Simulation summary

[HSE06 on r²SCAN geometries] In-Ga-Zn oxide (amorphous, 2:1:1 metal atomic ratio), O atom (bonded to 4 In; 2.61 Å from the defect) at interstitial H (charge -1; as H on metal; nearest metals Zn at 1.6 Å, In at 2.0 Å, In at 2.4 Å, Zn at 2.8 Å and Ga at 3.7 Å) (remark: such values missed their lab check; a learned potential made the glass; usually not the lowest form at this charge; includes a lasting rearrangement of the glass): ¹⁷O NMR quadrupolar coupling parameter C_Q = -2.15 MHz
[RPBE on rescaled PBEsol geometries] cubic AlRu (Pm-3m, no. 221), step along [001] on the (110) surface, unreconstructed, one layer high, from the vicinal (210) surface with terraces 6.3 Å wide, lowest-energy edge termination in PBEsol at midway chemical potentials, whose least coordinated atom is Al with 8 neighbours, with 0.5 more Al atoms per period than the crystal and its terraces would have (remark: such dipoles came out smaller than the few measured ones): dipole moment per step-edge period μ_step (positive for a work function decrease) = 0.224 D